We ran evGW0@r²SCAN on wurtzite SiC (+1.2% [1-100] uniaxial strain) and found that its calculated band gap Eg is 3.27 eV. When unstrained SiC (2H, P63mc) is measured, the band gap is 3.33 eV (indirect, exciton gap).